Computed values

According to r2SCAN, the palladium chromium oxide PdCrO4 (Cmmm, #65) has a density of electronic states g(E) within roughly 0.2 eV on either side of the Fermi level of 0.390 states/eV per atom, a spin polarization around the Fermi energy of 94.26 % and a maximum site-projected spin moment of 2.137 μ_B.

According to HSE06, Ca2Pt2GaSn3 (Cm) has a density of electronic states g(E) within roughly 0.2 eV on either side of the Fermi level of 0.239 states/eV per atom.

At the PBEsol level, Ru2IrCo4 (R3m) shows a density of electronic states g(E) within roughly 0.2 eV on either side of the Fermi level of 1.278 states/eV per atom, a spin polarization around the Fermi energy of -24.18 % and a maximum site-projected spin moment of 1.597 μ_B.

According to PBEsol, the (110) surface plane of lanthanum silver arsenide La2AgAs (Cmcm, #63) (8.0 Å thick layer) has a density of electronic states g(E) within roughly 0.2 eV on either side of the Fermi level of 1.080 states/eV per atom.

According to HSE06, a (100) film of FeRh2Ge (about 8 Å thick (on the ordered crystal's own axes), with Ru for the outermost Fe) has a density of electronic states g(E) within roughly 0.2 eV on either side of the Fermi level of 0.387 states/eV per atom, a spin polarization around the Fermi energy of 21.80 % and a maximum site-projected spin moment of 3.590 μ_B.

According to SG4, the (100) surface of Pt2Cu13 (P-1) (10.6 Å film) has a density of electronic states g(E) within roughly 0.2 eV on either side of the Fermi level of 0.369 states/eV per atom.

At the BLYP level, the (001) surface of WPd12 (Im-3) (3.7 Å film) shows a density of electronic states g(E) within roughly 0.2 eV on either side of the Fermi level of 1.191 states/eV per atom.

According to HISS, the (100) surface plane of lanthanum copper phosphide LaCu3P2 (C2/m, #12) (19.8 Å thick layer) has a density of electronic states g(E) within roughly 0.2 eV on either side of the Fermi level of 0.188 states/eV per atom.

According to LDA, SrScPd2Al (I-4m2) has a density of electronic states g(E) within roughly 0.2 eV on either side of the Fermi level of 0.692 states/eV per atom.

According to HLE17, the niobium tungsten chromium carbide Nb2WCrC2 (P4mm, #99) has a density of electronic states g(E) within roughly 0.2 eV on either side of the Fermi level of 0.596 states/eV per atom.

At the optB88-vdW level, the (110) surface plane of lithium nickel silicide LiNi2Si (Fm-3m, #225) (7.7 Å thick layer) shows a density of electronic states g(E) within roughly 0.2 eV on either side of the Fermi level of 0.437 states/eV per atom.

At the r2SCAN+SOC level, the (101) surface of Ir5InAl4 (P4/mmm) (8.8 Å film) shows a density of electronic states g(E) within roughly 0.2 eV on either side of the Fermi level of 0.427 states/eV per atom.

According to r2SCAN, TiAgAl2 intermetallic (I-4m2, #119) has a density of electronic states g(E) within roughly 0.2 eV on either side of the Fermi level of 0.734 states/eV per atom and an average Fermi velocity of 4.079 10⁵ m/s.

At the HSE06 level, the (100) surface of ZrCu2Si2 (I4/mmm) (5.6 Å film) (remark: doubtful) shows a density of electronic states g(E) within roughly 0.2 eV on either side of the Fermi level of 0.213 states/eV per atom.

At the r2SCAN level, MgHfZn2 intermetallic (Fm-3m, #225) shows a density of electronic states g(E) within roughly 0.2 eV on either side of the Fermi level of 0.273 states/eV per atom and an average Fermi velocity of 6.400 10⁵ m/s.

At the LDA level, CoTeI (Pmmn, #59) shows a density of electronic states g(E) within roughly 0.2 eV on either side of the Fermi level of 0.542 states/eV per atom.

According to HSE06, the (101) surface plane of Nb2Cu intermetallic (I4/mcm, #140) (13.3 Å thick layer) has a density of electronic states g(E) within roughly 0.2 eV on either side of the Fermi level of 0.806 states/eV per atom.

At the LDA level, the (010) surface plane of TiNb2Mo6 intermetallic (P-1, #2) (13.3 Å thick layer) shows a density of electronic states g(E) within roughly 0.2 eV on either side of the Fermi level of 0.830 states/eV per atom.

According to PBEsol, a (110) film of RhPdZnGa (about 8 Å thick) (remark: doubtful) has a density of electronic states g(E) within roughly 0.2 eV on either side of the Fermi level of 0.381 states/eV per atom.

At the PBEsol level, the (11-20) surface plane of tin germanide SnGe3 (R-3, #148) (10.3 Å thick layer) shows a density of electronic states g(E) within roughly 0.2 eV on either side of the Fermi level of 0.337 states/eV per atom.

At the r2SCAN level, the (100) surface plane of Y2HfGa2 intermetallic (P4/mbm, #127) (7.3 Å thick layer) shows a density of electronic states g(E) within roughly 0.2 eV on either side of the Fermi level of 0.952 states/eV per atom.

According to vdW-DF2, the (100) surface plane of lanthanum platinum zinc silicide LaPt2ZnSi (P4/nmm, #129) (6.3 Å thick layer) has a density of electronic states g(E) within roughly 0.2 eV on either side of the Fermi level of 0.518 states/eV per atom.

At the r2SCAN level, the (110) surface plane of Mg3AuZn2 intermetallic (P4/mmm, #123) (7.0 Å thick layer) (remark: doubtful) shows a density of electronic states g(E) within roughly 0.2 eV on either side of the Fermi level of 0.387 states/eV per atom.

At the r2SCAN level, VAu3 intermetallic (P4/nmm, #129) shows a density of electronic states g(E) within roughly 0.2 eV on either side of the Fermi level of 0.659 states/eV per atom.

At the vdW-DF3-opt1 level, CoSn4 (Ccce) shows a density of electronic states g(E) within roughly 0.2 eV on either side of the Fermi level of 0.443 states/eV per atom.

According to HSE06, YZrN2 (P4/mmm) has a density of electronic states g(E) within roughly 0.2 eV on either side of the Fermi level of 0.185 states/eV per atom and an average Fermi velocity of 10.34 10⁵ m/s.

According to r2SCAN, a thin (11-20)-oriented layer of InAu2SbBi2 (about 9 Å thick, orientation given in the ordered crystal's axes, with silver in place of the outermost indium) has a density of electronic states g(E) within roughly 0.2 eV on either side of the Fermi level of 0.353 states/eV per atom.

According to r2SCAN, the (100) surface plane of FePtNi2 intermetallic (I-4m2, #119) (5.4 Å thick layer) has a density of electronic states g(E) within roughly 0.2 eV on either side of the Fermi level of 0.932 states/eV per atom, a spin polarization around the Fermi energy of -70.21 % and a maximum site-projected spin moment of 3.427 μ_B.

According to EV93, the (101) surface of NaPoSe2 (I41/amd) (16.0 Å film) (remark: doubtful) has a density of electronic states g(E) within roughly 0.2 eV on either side of the Fermi level of 0.308 states/eV per atom.

According to LDA, the (100) surface of PdNiSn (P21/m) (7.7 Å film) has a density of electronic states g(E) within roughly 0.2 eV on either side of the Fermi level of 0.634 states/eV per atom.

At the HSE06 level, the (100) surface plane of niobium nitride Nb4N5 (I4/m, #87) (3.4 Å thick layer) shows a density of electronic states g(E) within roughly 0.2 eV on either side of the Fermi level of 0.224 states/eV per atom.

According to HSE06, a thin (10-10)-oriented layer of Sc3IrGa2Al3 intermetallic (about 12 Å thick, orientation given in the ordered crystal's axes, with silicon in place of the outermost gallium) has a density of electronic states g(E) within roughly 0.2 eV on either side of the Fermi level of 0.325 states/eV per atom.